Simulation summary

Crystal; Symmetry; Case; Functional; Remark; Result
Ti2Nb3Mo4; I4/mmm; (105) surface; r2SCAN; -; work function 4.1 eV
TaTe5; Cmcm; -; r²SCAN+D4; -; "density 7.04 g/cm³; energy above competing phases 65 meV/atom; states at Fermi level 0.43 per eV per atom"
SbS; P21/c; (001) surface; r²SCAN+rVV10; -; surface energy 0.2 J/m2
La6Cu6O17; C2/m; -; r²SCAN+rVV10; -; bulk modulus 132 GPa
Sm2BiO2; I4/mmm; -; r2SCAN; -; "shear modulus 35 GPa; Young's modulus 91 GPa"
Gd2TiO5; Pnma; neutral O vacancy; r2SCAN; -; change of the net moment by a vacancy 0.00 μB
Ru3Ge; P4/mmm; -; PBEsol; -; "density 11.63 g/cm³; energy above competing phases 164 meV/atom; states at Fermi level 0.69 per eV per atom"
Y3SbTe2; P-3m1; -; r²SCAN+rVV10; -; volume 29 Å³/atom
Rb2Pb2Te3; Pnma; (410) surface; r²SCAN+rVV10; perhaps lowered by a distortion; surface energy 0.3 J/m2
GaVMoO7; P-1; -; r²SCAN+U; -; "shear modulus 29 GPa; Young's modulus 77 GPa"
Dy2MgSe4; Fd-3m; -; r2SCAN; -; energy of formation -2.0 eV/atom
V4Pt2CN; P-3m1; (10-12) facet; r2SCAN; -; work function 4.0 eV
DyCr4Al8; I4/mmm; -; r²SCAN+rVV10; -; bulk modulus 100 GPa
Tb32ZnPo31; Pm-3m; -; r²SCAN+rVV10; -; energy of formation -1.2 eV/atom
La4Co2Sn5; C2/m; -; r2SCAN; -; volume 27 Å³/atom
Cu16Cd7GeSi8Se24S8; Cm; -; r²SCANh; -; "calculated band gap with spin-orbit coupling 1.68 eV; density 5.13 g/cm³; energy above competing phases 18 meV/atom"
rock-salt MgS; Fm-3m; (100) facet; r2SCAN; -; ionization energy 5.7 eV
Mg2CdTe3; Cc; (010) facet; band alignment (HSE06, as a correction to r²SCAN+rVV10); -; "margin for making hydrogen at pH 7 by HSE06 0.71 eV; margin for making oxygen at pH 7 by HSE06 0.93 eV; limiting margin for splitting neutral water by HSE06 at the most stable face 0.71 eV"
FeB-type HfB; Pnma; (210) facet; r2SCAN; -; surface energy 2.6 J/m2
PbPt2O6; P-31m; -; r2SCAN; -; energy of formation -0.7 eV/atom
BaMg5Ge2; Immm; -; r2SCAN; -; energy of the cheapest swap of two unlike atoms 2.27 eV
Sm3GaO6; Cmc21; -; the free ion's multiplets; -; free f ion's effective moment at 300 K 1.6 μB
Ca3Ta2O8; I41/a; interstitial Na; r²SCAN, against HSE06's band edges; -; "defect's donor level, below the conduction-band bottom 1.07 eV; defect's deepest level, from the nearer band edge 1.07 eV"
LuPdGa2; Cmcm; -; PBEsol; -; "shear modulus 56 GPa; Young's modulus 146 GPa"